Calculated properties

Task: estimate the hybrid DFT (HSE06) result for isolated chromium adatom on an unsupported phosphorene monolayer (remark: the same atoms are lower as another defect; such sites, shapes and spins missed their lab check).
Answer: net atomic charge of Cr from Bader analysis, charge state 0 0.63 e, total magnetic moment (spin only) in charge state -1 5 μB, nearest-neighbor Cr–P distance in charge state -1 2.44 Å, perpendicular height of the Cr atom above the sheet's outermost atomic plane for q = -1 1.53 Å and net atomic charge of Cr from Bader analysis, charge state -1 0.62 e